DFT results

| Formula | Space group | Case | Functional | Result |
|---|---|---|---|---|
| TiNbMoAl5 | P4/mmm | - | BEEF-vdW | density of states within about 0.4 eV of the Fermi level 0.630 states/eV per atom |
| Nb2Mo6C3N5 | P3m1 | - | vdW-DF3-opt1 | density of states within about 0.4 eV of the Fermi level 0.337 states/eV per atom |
| Zr6AlO | R-3 | - | LAK | density of states within about 0.4 eV of the Fermi level 0.775 states/eV per atom |
| niobium silicide (Nb3Si2) | P4/mbm, no. 127 | Mn_Si defect, 1 in 12 | r²SCAN | density of states within about 0.4 eV of the Fermi level 0.519 states/eV per atom; spin polarisation near the Fermi level -11.07 %; net spin moment of the cell 2.479 μB; largest spin moment on one atom 3.006 μB |